Computed values

[B2GP-PLYP-D3(BJ)//ωB97X-D3(BJ)] the gas-phase dissociative ionization e⁻ + HfCp(OH) → Hf(OH)⁺ + Cp + 2 e⁻ (remark: not checked against measurements): minimum energy thermochemically required for the reaction at 0 K = 10.86 eV
[PBE0-D3(BJ)//ωB97X-D3(BJ)] dissociative ionization of gas-phase SiFClBrI by electron impact to give SiClBrI⁺ + F + 2e⁻ (remark: not checked against measurements): minimum energy thermochemically required for the reaction at 0 K = 13.71 eV